Relaxed structures from a DFT study of a vacancy of O next to a vacancy of O in SiO2 (P3221)

They can include metastable forms and reference structures, such as a clean host or a free molecule. Learned potentials proposed many of the starting structures, and made any amorphous part.

A periodic cell (O94Si48, charge -1, net moment 1 μB), relaxed in HSE06:
142
Lattice="-12.2981 4.2602 0 -2.4596 -12.7805 0 7.3788 4.2602 10.8321" pbc="T T T"
Si -6.097 -10.527 0.016
Si -8.532 -6.266 -0.001
Si -1.141 -1.99 -0.001
Si -3.559 -6.207 0.052
Si -8.682 2.157 0.094
O -12.021 -6.014 0.628
O -9.558 -1.78 0.648
O -4.651 -10.288 0.678
O -7.083 -6.034 0.656
O -2.136 -5.947 0.74
O -4.665 -1.736 0.66
O -7.209 2.44 0.703
O -12.02 2.482 0.698
O -12.012 -2.655 0.981
O -2.176 -11.038 1.12
O -9.562 -6.735 1.145
O -7.108 -2.533 1.136
O -2.214 -2.475 1.105
O -4.607 -6.737 1.162
O -9.664 1.601 1.235
O -4.682 1.801 1.152
Si -3.6 -10.755 1.808
Si -11.02 -6.507 1.797
Si -6.065 -6.521 1.806
Si -1.014 -6.432 1.807
Si -8.549 -2.276 1.806
Si -3.639 -2.243 1.791
Si -6.133 2.005 1.812
Si -11.155 1.795 1.963
O -11.532 -7.893 2.429
O -6.58 -7.905 2.449
O -9.063 -3.652 2.453
O -4.16 -3.608 2.47
O -6.569 0.614 2.484
O -1.648 0.672 2.505
O -1.589 -7.742 2.555
O -0.629 -5.244 2.788
O -3.46 -9.581 2.901
O -3.546 -1.111 2.931
O -6.037 3.146 2.95
O -10.951 -5.387 2.953
O -6.006 -5.402 2.963
O -8.429 -1.157 2.959
O 1.371 -1.182 2.992
Si -7.523 -8.533 3.599
Si -2.551 -8.46 3.616
Si -5.089 -4.254 3.618
Si 0.447 -4.262 3.621
Si -10.031 -4.234 3.616
Si -7.513 -0.016 3.626
Si -2.558 -0.049 3.622
Si -10 4.231 3.581
O -10.939 -3.079 4.23
O 1.386 1.134 4.238
O -8.436 -7.391 4.265
O -3.543 -7.381 4.281
O -6.051 -3.147 4.277
O -3.483 1.049 4.348
O -8.436 1.124 4.281
O -0.648 -3.289 4.439
O -1.609 -0.793 4.675
O -9.03 3.645 4.74
O -4.121 3.578 4.722
O -1.644 -9.138 4.762
O -9.095 -4.896 4.758
O -4.154 -4.88 4.772
O -6.557 -0.63 4.77
Si 1.133 -6.065 5.271
Si -8.547 -6.256 5.405
Si -3.635 -6.254 5.43
Si -1.047 -2.109 5.425
Si -6.13 -2.029 5.44
Si -3.599 2.232 5.431
Si -8.538 2.27 5.408
Si 1.331 2.256 5.39
O -9.679 -1.615 6.009
O 2.781 2.476 6.048
O -7.096 -5.995 6.051
O -2.208 -5.997 6.102
O -4.687 -1.874 6.131
O -7.089 2.515 6.071
O -2.155 2.513 6.079
O 0.254 -1.622 6.251
O 0.261 -6.756 6.53
O -2.182 -2.61 6.475
O -7.223 -2.449 6.538
O -4.657 -6.767 6.566
O 2.736 -2.467 6.559
O -4.625 1.778 6.586
O 0.324 1.785 6.556
O -7.069 6.011 6.578
Si -6.104 -6.512 7.211
Si -1.16 -6.511 7.216
Si -3.586 -2.351 7.21
Si -8.688 -2.146 7.155
Si -6.084 2.012 7.224
Si -1.125 1.998 7.209
Si 3.775 1.999 7.221
Si 1.321 -2.225 7.286
O 3.133 -7.791 7.837
O -1.599 0.581 7.806
O -4.165 4.884 7.845
O -1.72 -7.868 7.895
O -4.06 -3.707 7.945
O 0.798 -3.629 7.875
O -6.596 0.627 7.859
O 3.266 0.621 7.882
O 3.75 -5.301 8.339
O -3.454 -1.189 8.326
O -6.027 -5.393 8.363
O -1.072 -5.399 8.388
O -6.017 3.121 8.39
O -1.075 3.092 8.39
O 3.839 3.122 8.374
O 1.472 -1.184 8.503
Si 2.301 -8.502 9.014
Si -0.136 -4.266 9.024
Si -7.553 0.028 9.013
Si -2.539 -0.033 8.96
Si -5.071 4.259 9.026
Si -0.185 4.267 9.044
Si -5.071 -4.302 9.059
Si 2.368 0.017 9.077
O -5.991 -3.117 9.637
O -3.457 1.144 9.553
O 1.346 -7.42 9.729
O -1.074 -3.135 9.684
O 3.902 -3.046 9.703
O 1.395 1.154 9.667
O -1.167 5.348 9.714
O -5.994 5.393 9.68
O 5.747 3.642 10.123
O 0.807 -4.885 10.177
O -6.635 -0.648 10.153
O -1.635 -0.627 10.156
O -4.116 3.609 10.152
O 0.754 3.645 10.199
O -4.254 -4.969 10.272
O 3.31 -0.55 10.256
Si -6.087 -2.012 10.802
Si -3.591 2.21 10.754
Si 1.277 2.264 10.831

A periodic cell (O94Si48), relaxed in HSE06:
142
Lattice="-12.2981 4.2602 0 -2.4596 -12.7805 0 7.3788 4.2602 10.8321" pbc="T T T"
Si -8.52 -6.252 0.016
Si -3.608 -6.231 0.017
Si -1.134 -2.038 0.006
Si -8.55 2.261 0.013
O -4.693 -10.189 0.646
O -12.059 -5.987 0.639
O -4.638 -1.798 0.626
O -7.088 2.561 0.615
O -7.105 -6.002 0.747
O -2.17 -5.995 0.697
O -9.567 -1.76 0.65
O -11.989 2.34 0.707
O -9.591 -6.755 1.112
O -4.631 -6.781 1.134
O -12.016 -2.524 1.132
O -7.103 -2.446 1.101
O -2.231 -10.956 1.158
O -2.18 -2.456 1.156
O -9.502 1.723 1.197
O -4.65 1.79 1.181
Si -3.682 -10.695 1.805
Si -11.034 -6.5 1.775
Si -6.049 -6.529 1.85
Si -1.145 -6.521 1.825
Si -8.544 -2.261 1.786
Si -3.639 -2.259 1.798
Si -6.113 2.041 1.789
Si -10.953 1.914 1.868
O -11.558 -7.879 2.417
O -9.026 -3.653 2.436
O -6.674 0.661 2.389
O -1.733 0.692 2.428
O -6.573 -7.924 2.46
O -1.677 -7.9 2.455
O -4.093 -3.631 2.51
O -11.343 0.534 2.607
O -10.928 -5.388 2.937
O -3.604 -1.1 2.915
O -3.585 -9.59 2.984
O -1.001 -5.423 2.998
O -8.476 -1.159 2.963
O 1.387 -1.174 2.974
O -6.037 3.139 2.966
O -5.87 -5.464 3.05
Si -7.52 -8.537 3.613
Si -2.576 -8.515 3.645
Si -9.99 -4.253 3.587
Si -7.53 -0.009 3.574
Si -2.597 -0.037 3.575
Si -9.977 4.239 3.593
Si -4.956 -4.303 3.7
Si 0.084 -4.473 3.755
O -10.922 -3.093 4.194
O -8.426 -7.377 4.256
O -8.47 1.079 4.298
O 1.384 1.076 4.294
O -3.383 -7.352 4.405
O -5.941 -3.209 4.354
O -3.482 1.047 4.36
O -0.793 -3.371 4.555
O -1.598 -0.814 4.572
O -6.512 -0.642 4.645
O -1.616 -9.202 4.735
O -8.991 3.62 4.708
O -4.134 3.576 4.748
O -9.085 -4.89 4.762
O -3.959 -4.875 4.848
Si 1.094 -6.096 5.181
Si -8.532 -6.256 5.409
Si -1.117 -2.07 5.447
Si -6.147 -2.009 5.41
Si -8.533 2.249 5.406
Si -3.598 2.229 5.442
Si 1.329 2.218 5.428
Si -3.472 -6.243 5.594
O -0.149 -6.496 6.149
O -7.087 -5.99 6.064
O 2.421 -5.879 6.1
O -7.083 2.487 6.058
O -2.154 2.523 6.086
O 2.774 2.465 6.087
O -4.777 -1.753 6.21
O 0.231 -1.622 6.206
O -7.351 -2.395 6.405
O -2.26 -2.492 6.504
O 2.709 -2.458 6.54
O -4.632 -6.724 6.625
O -4.616 1.756 6.599
O 0.305 1.763 6.585
O -7.063 5.993 6.566
Si -1.519 -6.364 7
Si -8.757 -2.147 7.148
Si -6.101 -6.499 7.234
Si -6.08 1.988 7.218
Si -1.143 2.017 7.234
Si 3.791 1.963 7.233
Si -3.665 -2.263 7.253
Si 1.29 -2.223 7.262
O -1.747 -7.774 7.793
O 3.117 -7.807 7.829
O 0.751 -3.636 7.814
O -6.617 0.605 7.835
O -4.146 -3.652 7.914
O -1.668 0.634 7.867
O 3.267 0.58 7.874
O -4.172 4.895 7.859
O -1.294 -5.227 8.151
O 3.721 -5.31 8.322
O -6.057 -5.385 8.4
O -3.5 -1.164 8.415
O -6.016 3.1 8.382
O -1.059 3.142 8.382
O 3.889 3.063 8.406
O 1.43 -1.188 8.483
Si -0.242 -4.27 8.921
Si 2.347 -8.553 9.034
Si -7.583 0.027 8.989
Si -2.577 -0.005 9.035
Si -5.082 4.243 9.02
Si -0.133 4.314 8.984
Si -5.113 -4.26 9.056
Si 2.338 0.005 9.061
O 3.852 -3.044 9.647
O 1.371 1.157 9.632
O -6.048 -3.114 9.685
O -1.045 -3.097 9.678
O -3.534 1.121 9.669
O -6.031 5.35 9.692
O -1.084 5.409 9.683
O 1.388 -7.51 9.783
O 0.654 -5.035 10.019
O -6.669 -0.624 10.144
O 5.839 3.611 10.119
O 0.849 3.681 10.102
O -4.209 -4.894 10.227
O -1.623 -0.601 10.191
O -4.132 3.621 10.164
O 3.26 -0.562 10.257
Si 1.256 -6.291 10.818
Si -6.134 -1.977 10.826
Si -3.627 2.243 10.818
Si 1.297 2.288 10.78

A periodic cell (O94Si48, charge +2), relaxed in HSE06:
142
Lattice="-12.2981 4.2602 0 -2.4596 -12.7805 0 7.3788 4.2602 10.8321" pbc="T T T"
Si -6.072 -10.497 0.002
Si -10.971 -2.02 0.009
Si -8.479 2.214 0.014
Si -1.099 -2.047 0.052
O -2.163 -6.256 0.386
O -11.956 2.675 0.547
O -4.595 -10.269 0.594
O -7.064 -6.014 0.641
O -12.03 -5.922 0.631
O -4.461 -1.953 0.597
O -9.497 -1.808 0.622
O -7.065 2.496 0.713
O -4.614 -6.792 1.133
O -9.546 1.703 1.129
O -2.149 -11.004 1.154
O -9.552 -6.662 1.157
O -11.989 -2.423 1.202
O -6.986 -2.429 1.185
O -4.584 1.792 1.186
O -1.919 -2.675 1.481
Si -1.22 -6.503 1.665
Si -10.965 2.124 1.72
Si -3.599 -10.719 1.783
Si -6.06 -6.526 1.792
Si -11.007 -6.402 1.786
Si -8.467 -2.22 1.787
Si -3.596 -2.279 1.897
Si -6.034 2.012 1.851
O 0.527 -3.434 2.284
O -6.594 -7.883 2.466
O -11.497 -7.772 2.464
O -1.649 -7.78 2.522
O -8.938 -3.599 2.483
O -6.51 0.611 2.489
O -1.669 0.698 2.457
O -1.39 -5.17 2.594
O -4.013 -3.652 2.581
Si -0.999 -3.643 2.7
O -3.529 -9.575 2.911
O -5.956 -5.387 2.933
O -10.922 -5.249 2.933
O -8.465 -1.081 2.927
O -3.511 -1.06 2.911
O 1.424 -1.058 2.893
O -5.979 3.122 3.012
Si -7.521 -8.496 3.634
Si -2.617 -8.458 3.619
Si -9.888 -4.228 3.6
Si -7.521 0.036 3.6
Si -2.617 0.109 3.609
Si -9.971 4.343 3.591
Si -5.063 -4.279 3.659
O -1.376 -3.02 4.101
O -5.991 -3.082 4.193
O -8.458 1.195 4.202
O 1.354 1.186 4.233
O -8.481 -7.36 4.256
O -3.584 -7.35 4.27
O -3.575 1.216 4.252
O -10.7 -3.014 4.395
O -1.697 -9.1 4.779
O -9.052 -4.88 4.812
O -6.69 -0.63 4.815
O -1.712 -0.535 4.776
O -9.073 3.687 4.755
O -4.14 3.703 4.822
O -4.207 -4.885 4.875
Si -8.533 -6.281 5.442
Si -6.181 -2.034 5.399
Si -1.283 -1.973 5.35
Si -8.568 2.294 5.382
Si -3.644 2.307 5.45
Si 1.274 2.289 5.404
Si -3.653 -6.277 5.466
Si 1.701 -6.811 5.906
O 0.207 -1.907 5.932
O 2.74 2.539 6.045
O -7.081 -6.029 6.081
O -2.174 -6.033 6.069
O -7.143 2.537 6.083
O -2.195 2.538 6.109
O -4.82 -1.8 6.203
O -7.327 -2.665 6.371
O -2.29 -2.488 6.483
O 2.679 -2.531 6.472
O 0.277 1.757 6.549
O -4.627 -6.805 6.636
O 0.318 -6.605 6.602
O -4.675 1.773 6.57
O -7.099 6.041 6.6
Si 1.228 -2.29 7.127
Si -6.13 1.999 7.216
Si -1.162 2.007 7.229
Si 3.722 1.988 7.202
Si -6.091 -6.538 7.252
Si -1.195 -6.48 7.251
Si -8.613 -2.497 7.284
Si -3.689 -2.277 7.252
O 0.743 -3.659 7.825
O -6.683 0.607 7.815
O 3.202 0.606 7.822
O -1.592 -7.907 7.857
O -4.112 -3.686 7.899
O -1.714 0.633 7.853
O -4.212 4.888 7.893
O 3.361 -8.083 8.131
O 3.737 -5.454 8.195
O 1.287 -1.127 8.241
O -6.012 -5.422 8.412
O -1.128 -5.378 8.408
O -3.541 -1.164 8.403
O -6.038 3.085 8.411
O -0.997 3.096 8.409
O 3.765 3.113 8.371
Si -7.628 -0.069 8.924
Si -0.167 -4.238 9.029
Si 2.263 -0.062 8.951
Si -2.615 -0.003 9.026
Si -0.034 4.217 9.036
Si -5.043 -4.308 9.055
Si -5.084 4.203 9.051
Si 2.219 -8.622 9.164
O 3.643 -3.275 9.567
O 1.349 -7.386 9.684
O -5.97 -3.162 9.697
O -1.085 -3.098 9.681
O -3.572 1.105 9.702
O 1.374 1.062 9.683
O -0.958 5.343 9.714
O -6.025 5.307 9.805
O -6.704 -0.706 10.074
O 3.205 -0.746 10.066
O 0.97 3.599 10.147
O -4.109 -4.943 10.2
O 0.784 -4.878 10.161
O -1.635 -0.585 10.165
O -4.101 3.618 10.181
O 5.404 3.457 10.431
Si 3.692 -2.137 10.708
Si -6.084 -2 10.805
Si -1.145 -1.963 10.828
Si 1.399 2.2 10.813

A periodic cell (O94Si48, charge +3, net moment 1 μB), relaxed in HSE06:
142
Lattice="-12.2981 4.2602 0 -2.4596 -12.7805 0 7.3788 4.2602 10.8321" pbc="T T T"
Si -6.072 -2.076 0.03
Si -8.618 2.242 0.094
Si -1.189 -2.051 0.166
O -11.988 -6.401 0.4
O -2.159 -6.093 0.362
O -7.094 -6.047 0.581
O -9.514 -1.643 0.636
O -4.705 -10.262 0.662
O -4.557 -1.964 0.656
O -12.054 2.716 0.652
O -7.185 2.474 0.767
O -2.244 -11.046 0.996
O -9.508 -6.95 1.02
O -4.706 1.652 1.022
O -4.615 -6.637 1.078
O -7.081 -2.512 1.206
O -12.002 -2.394 1.156
O -9.653 1.803 1.251
Si -10.963 -6.716 1.629
Si -1.227 -6.468 1.624
O -1.997 -2.732 1.552
Si -6.08 -6.513 1.741
Si -3.653 -10.758 1.764
Si -8.553 -2.205 1.803
Si -6.083 1.915 1.82
Si -11.078 2.182 1.847
Si -3.677 -2.295 1.947
O -11.483 -8.008 2.42
O -6.527 -7.914 2.396
O -1.699 -7.797 2.384
O -9.197 -3.566 2.365
O 0.453 -3.405 2.374
O -6.53 0.537 2.537
O -1.658 0.659 2.47
O -4.117 -3.657 2.632
O -10.962 -5.48 2.652
O -1.406 -5.217 2.654
Si -1.063 -3.683 2.782
O -3.47 -9.64 2.899
O -6.064 -5.396 2.911
O -8.469 -1.151 3.009
O -3.527 -1.075 2.951
O 1.287 -1.002 3.037
O -5.865 3.023 2.958
Si -10.06 -4.392 3.406
Si -2.634 -8.428 3.529
Si -7.435 -8.572 3.559
Si -2.596 0.065 3.64
Si -5.182 -4.306 3.678
Si -7.519 -0.044 3.682
Si -9.936 4.296 3.656
O -8.455 -7.493 4.183
O -3.615 -7.34 4.174
O -1.463 -3.082 4.184
O -11.131 -3.526 4.292
O -6.113 -3.138 4.268
O -8.433 1.146 4.254
O -3.541 1.169 4.303
O 1.602 1.292 4.342
O -9.088 -5.017 4.533
O -1.687 -9.007 4.72
O -1.644 -0.57 4.776
O -9.029 3.636 4.791
O -4.036 3.681 4.761
O -4.33 -4.931 4.887
O -6.725 -0.712 4.934
Si -8.57 -6.34 5.277
Si -3.742 -6.327 5.421
Si -1.206 -1.997 5.374
Si -8.498 2.252 5.42
Si 1.271 2.427 5.408
Si -6.091 -2.081 5.483
Si -3.577 2.305 5.455
O 0.324 -1.969 5.85
Si 0.996 -8.064 5.864
O -7.175 -6.024 6.006
O -4.602 -1.818 6.037
O 0.296 -9.784 6.107
O -2.318 -6.061 6.106
O -7.049 2.515 6.061
O -2.111 2.512 6.091
O -7.205 6.018 6.407
O -4.743 -6.925 6.537
O 0.082 -6.95 6.509
O 2.794 -2.503 6.573
O -2.122 -2.435 6.617
O -4.586 1.856 6.631
O 0.358 1.909 6.609
O -6.916 -2.763 6.723
Si 1.291 -2.31 7.105
Si -1.307 -6.556 7.245
Si -6.171 -6.54 7.153
Si -3.582 -2.193 7.229
Si -6.063 2.04 7.237
Si 3.761 2.088 7.201
Si -1.132 2.028 7.272
O 2.999 0.785 7.678
O 0.838 -3.684 7.799
O -6.577 0.641 7.867
O -1.603 0.614 7.876
O -4.323 4.98 7.912
O -1.797 -7.904 7.957
O -4.046 -3.562 7.966
O -6.001 -5.33 8.229
Si -7.55 -2.784 8.171
O 1.247 -1.092 8.177
O -1.082 -5.401 8.322
O -3.585 -1.029 8.335
O -8.62 -3.939 8.403
O -6.075 3.141 8.425
O 3.948 3.135 8.391
O -1.113 3.08 8.492
O -8.154 -1.366 8.569
Si -0.135 -4.258 8.942
Si 2.194 0.002 8.871
Si -5.037 -4.297 8.957
Si -2.594 0.045 9.024
Si -7.441 0.013 9.057
Si -5.15 4.27 9.085
Si 2.347 -8.594 9.247
Si -0.195 4.222 9.151
O -6.237 -3.053 9.364
O -1.06 -3.075 9.509
O 1.451 -7.326 9.587
O 3.732 -3.265 9.619
O 1.327 1.082 9.687
O -3.496 1.207 9.678
O -6.091 5.369 9.848
O -1.14 5.351 9.809
O 3.245 -0.689 9.884
O -4.301 -4.915 10.231
O 0.73 -4.874 10.157
O -1.736 -0.646 10.201
O -6.429 -0.512 10.229
O 0.833 3.597 10.239
O -4.139 3.7 10.189
O 5.284 3.46 10.613
Si -1.149 -2.043 10.737
Si 3.709 -2.024 10.657
Si 1.247 -6.25 10.79
Si -6.11 -1.98 10.764
Si -3.584 2.329 10.83

A periodic cell (O94Si48, charge +4), relaxed in HSE06:
142
Lattice="-12.2981 4.2602 0 -2.4596 -12.7805 0 7.3788 4.2602 10.8321" pbc="T T T"
Si -6.077 -1.94 0.026
Si -6.183 -10.555 0.079
Si -8.544 -6.328 0.063
O -2.138 -6.212 0.442
O -7.045 -6.079 0.6
O -9.504 -1.708 0.631
O -7.146 2.535 0.596
O -12.027 2.912 0.616
O -4.619 -1.705 0.687
O -4.776 -10.245 0.789
O -2.48 -11.392 1.004
O -9.634 1.809 1.03
O -11.95 -2.462 1.144
O -2.189 -2.346 1.148
O -4.579 -6.714 1.208
O -7.067 -2.436 1.196
O -4.737 1.627 1.17
O -9.361 -6.985 1.319
Si -1.15 -6.539 1.685
Si -6.047 -6.472 1.804
Si -8.539 -2.228 1.807
Si -6.181 1.999 1.766
Si -10.957 2.146 1.82
Si -3.758 -10.835 1.881
Si -3.677 -2.229 1.872
O 0.548 -3.392 2.304
O -1.561 -7.916 2.397
O -4.114 -3.655 2.449
O -9.071 -3.622 2.428
O -6.523 -7.851 2.521
O -1.837 0.597 2.549
O -6.809 0.719 2.475
O -1.195 -5.3 2.734
Si -10.003 -7.017 2.76
O -3.343 -9.748 2.949
O -6.069 -5.322 2.927
O 1.44 -0.944 2.887
O -6.027 3.188 2.863
O -8.534 -1.143 3.008
O -8.601 4.597 2.982
O -3.594 -1.196 3.094
O -10.628 -5.617 3.184
Si -0.266 -4.224 3.473
Si -7.504 -8.548 3.551
Si -2.496 -8.515 3.553
Si -9.915 -4.23 3.643
Si -5.081 -4.246 3.614
Si -7.613 -0.006 3.656
Si -2.69 -0.043 3.761
Si -9.94 4.251 3.831
O -8.682 -7.285 3.954
O -3.499 -7.373 4.071
O -11.036 -3.242 4.203
O -1.152 -3.153 4.276
O -5.969 -3.083 4.283
O 1.559 1.288 4.269
O -8.569 1.074 4.426
O -3.627 1.111 4.376
O 0.773 -4.925 4.487
O -6.577 -0.567 4.742
O -1.625 -9.048 4.802
O -4.197 -4.941 4.765
O -8.894 -4.741 4.819
O -4.294 3.631 4.826
O -1.664 -0.652 4.852
Si 1.236 -6.269 5.246
O 2.795 -0.835 5.151
Si -3.603 -6.337 5.296
Si -8.551 -6.209 5.343
Si -6.034 -1.93 5.405
Si -1.17 -2.064 5.465
Si -3.703 2.254 5.505
Si 1.316 2.356 5.47
Si -8.585 2.192 5.557
O -7.05 -6.339 5.829
O -9.545 -1.823 5.778
O -2.175 -6.062 5.98
O -4.585 -1.649 6.042
O -7.15 2.702 6.039
O 0.349 -1.942 6.074
O -2.264 2.472 6.166
O 2.705 2.628 6.258
O -4.582 -7.003 6.401
O -7.133 6.012 6.42
O 0.31 -6.632 6.513
O 0.237 1.734 6.482
O -2.164 -2.523 6.643
O -7.077 -2.356 6.578
O -4.739 1.79 6.65
Si -6.024 -6.751 7.024
O 2.906 -2.728 6.957
Si -8.598 -2.16 7.024
Si -1.171 -6.508 7.154
Si -3.636 -2.196 7.227
Si -1.167 1.954 7.246
Si -6.177 2.14 7.222
Si 3.796 2.012 7.253
Si 1.232 -2.277 7.361
O -6.949 0.814 7.738
O -1.611 -7.903 7.831
O -4.299 -3.55 7.797
O -9.037 -3.506 7.816
O -4.145 4.732 7.77
O 3.31 0.641 7.915
O 0.792 -3.638 8.047
O -1.594 0.565 7.953
O -5.959 -5.577 8.121
O 3.48 -5.209 8.088
Si 3.835 -3.669 8.187
O -1.159 -5.384 8.316
O -3.547 -1.126 8.416
O 1.398 -1.058 8.363
O -1.012 3.084 8.379
O -6.114 3.192 8.437
O 4.119 3.037 8.486
Si -5.113 -4.417 8.834
Si 2.35 -8.396 8.946
Si -5.029 4.231 9.008
Si -0.096 4.249 8.984
Si -0.268 -4.303 9.085
Si -2.589 -0.025 9.088
Si 2.327 0.07 9.067
O -6.298 -3.591 9.623
O 3.469 -3.054 9.59
O -1.085 5.367 9.598
O 1.422 -7.41 9.746
O -1.197 -3.153 9.705
O -3.504 1.169 9.657
O 1.394 1.21 9.685
O -5.858 5.495 9.668
O -4.176 -4.934 10.029
O 3.251 -0.556 10.23
O -4.12 3.661 10.183
O 0.828 3.702 10.19
O 5.994 3.839 10.156
O 0.616 -4.961 10.258
O -1.791 -0.702 10.332
Si -1.172 6.502 10.717
Si -7.276 -4.005 10.769
Si 3.71 -1.99 10.803
Si -3.569 2.276 10.818
Si 6.179 2.251 10.824

A periodic cell (O94Si48, charge +2), relaxed in HSE06:
142
Lattice="-12.2981 4.2602 0 -2.4596 -12.7805 0 7.3788 4.2602 10.8321" pbc="T T T"
Si -6.047 -2.055 0.011
Si -10.974 -1.967 0.015
Si -8.577 2.231 0.001
Si -1.208 -2.08 0.115
O -2.171 -6.164 0.422
O -11.991 -6.331 0.476
O -7.065 -6.066 0.598
O -9.514 -1.724 0.639
O -12.068 2.695 0.584
O -4.713 -10.283 0.664
O -4.54 -1.954 0.66
O -7.205 2.486 0.783
O -2.251 -11.06 0.979
O -4.722 1.673 1.049
O -9.516 -6.804 1.133
O -9.669 1.679 1.058
O -4.612 -6.771 1.155
O -7.052 -2.49 1.188
O -12.006 -2.374 1.194
O -1.998 -2.735 1.535
Si -10.98 -6.592 1.741
Si -1.227 -6.496 1.686
Si -11.053 2.102 1.72
Si -3.65 -10.768 1.761
Si -6.084 -6.555 1.779
Si -8.53 -2.262 1.802
Si -6.106 1.926 1.837
Si -3.67 -2.298 1.949
O 0.454 -3.468 2.264
O -6.582 -7.936 2.43
O -9.083 -3.65 2.392
O -11.462 -7.93 2.479
O -1.655 -7.821 2.466
O -6.549 0.539 2.54
O -1.652 0.636 2.454
O -4.108 -3.658 2.638
O -1.425 -5.216 2.684
Si -1.051 -3.684 2.747
O -11.02 -5.353 2.768
O -3.47 -9.645 2.882
O -6.035 -5.419 2.928
O 1.386 -1.115 2.917
O -8.472 -1.173 2.987
O -3.521 -1.083 2.961
O -5.928 3.029 2.989
Si -10.058 -4.28 3.511
Si -7.507 -8.558 3.597
Si -2.593 -8.5 3.591
Si -2.593 0.071 3.632
Si -9.974 4.26 3.619
Si -5.148 -4.334 3.695
Si -7.538 -0.063 3.675
O -8.5 -7.443 4.189
O -3.586 -7.411 4.232
O -1.379 -3.044 4.151
O 1.37 1.145 4.218
O -10.945 -3.156 4.257
O -6.081 -3.175 4.304
O -8.46 1.12 4.254
O -3.533 1.198 4.266
O -1.68 -9.137 4.749
O -9.148 -4.971 4.654
O -1.663 -0.554 4.79
O -9.091 3.61 4.79
O -4.116 3.683 4.802
O -4.263 -4.964 4.873
O -6.726 -0.735 4.914
Si -8.584 -6.312 5.327
Si -3.686 -6.357 5.444
Si -1.191 -1.977 5.37
Si -8.538 2.234 5.416
Si -3.607 2.303 5.45
Si 1.295 2.261 5.386
Si -6.083 -2.088 5.491
Si 1.62 -6.445 5.569
O 0.324 -1.921 5.882
O -7.123 -6.031 5.963
O -4.596 -1.79 6.038
O 2.759 2.495 6.009
O -2.253 -6.086 6.097
O -7.085 2.496 6.054
O -2.159 2.535 6.106
O 0.259 -6.669 6.438
O 0.3 1.757 6.549
O -7.085 5.979 6.526
O -4.702 -6.902 6.577
O -2.124 -2.456 6.587
O 2.768 -2.538 6.578
O -4.623 1.787 6.594
O -6.892 -2.752 6.748
Si -6.158 -6.54 7.142
Si 1.284 -2.286 7.14
Si -1.153 -6.526 7.186
Si -3.576 -2.206 7.218
Si -6.088 2.009 7.216
Si -1.129 2.026 7.24
Si 3.765 2.004 7.161
O 0.773 -3.633 7.844
O -1.558 -7.923 7.884
O -4.062 -3.582 7.921
O -6.612 0.619 7.858
O -1.665 0.659 7.898
O 3.237 0.665 7.869
O -4.308 4.975 7.904
O -6.023 -5.331 8.233
Si -7.563 -2.788 8.179
O 1.294 -1.078 8.213
O -1.105 -5.396 8.338
O 3.891 3.184 8.261
O -8.638 -3.936 8.386
O -3.56 -1.076 8.358
O -6.051 3.101 8.406
O -1.001 3.132 8.406
O -8.169 -1.378 8.598
Si -5.043 -4.297 8.938
Si 2.257 -0.018 8.948
Si -0.176 -4.258 8.984
Si -2.602 0.031 9.045
Si -0.042 4.255 9.042
Si -7.456 0.003 9.068
Si -5.131 4.236 9.062
Si 2.292 -8.621 9.174
O -6.221 -3.048 9.373
O 1.428 -7.351 9.603
O 3.721 -3.275 9.636
O -1.117 -3.118 9.619
O -3.552 1.138 9.725
O 1.356 1.101 9.675
O -0.979 5.426 9.654
O -6.094 5.294 9.848
O 3.171 -0.734 10.071
O -4.285 -4.904 10.205
O 0.732 -4.887 10.162
O -1.687 -0.632 10.191
O -6.429 -0.509 10.231
O 0.889 3.621 10.213
O -4.107 3.657 10.155
O 5.247 3.399 10.527
Si 3.691 -2.092 10.741
Si 1.238 -6.269 10.796
Si -6.099 -1.972 10.779
Si -1.151 -2.021 10.799
